At the PET-OMAD-S (machine-learned potential) level, tetragonal Cs<sub>2</sub>HgGeSe<sub>4</sub> (I-4, #82) shows an elastic constant C<sub>44</sub> of 6.13 GPa, a frequency of the highest optical mode at Γ in the computed cell of 259.0 cm-1, a Poisson's ratio from the Hill-averaged bulk and shear moduli of 0.365, an aggregate compressional wave velocity V<sub>P</sub> of 2.349 km/s, a v<sub>t</sub> (polycrystal) of 1.082 km/s and a Debye temperature derived from elastic moduli of 112.7 K.
At the MACE-MPA-0 (machine-learned potential) level, trigonal RbCu<sub>3</sub>OSe (P3m1, #156) shows an elastic constant C<sub>44</sub> of 4.32 GPa, a Poisson's ratio from the Hill-averaged bulk and shear moduli of 0.409, an aggregate compressional wave velocity V<sub>P</sub> of 2.560 km/s, a v<sub>t</sub> (polycrystal) of 1.004 km/s and a Debye temperature derived from elastic moduli of 117.7 K.
At the MACE-MPA-0 (machine-learned potential) level, tetragonal BaMgAu<sub>2</sub>Zn (I-4m2, #119) shows an elastic constant C<sub>44</sub> of 24.79 GPa, a Poisson's ratio from the Hill-averaged bulk and shear moduli of 0.327, an aggregate compressional wave velocity V<sub>P</sub> of 2.876 km/s, a v<sub>t</sub> (polycrystal) of 1.458 km/s and a Debye temperature derived from elastic moduli of 167.3 K.
At the MACE-MPA-0 (machine-learned potential) level, rhombohedral RbB<sub>2</sub>NbO<sub>6</sub> (R-3, #148) (remark: doubtful) shows an elastic constant C<sub>44</sub> of 12.74 GPa, a Poisson's ratio from the Hill-averaged bulk and shear moduli of 0.251, an aggregate compressional wave velocity V<sub>P</sub> of 5.436 km/s, a v<sub>t</sub> (polycrystal) of 3.136 km/s and a Debye temperature derived from elastic moduli of 430.5 K.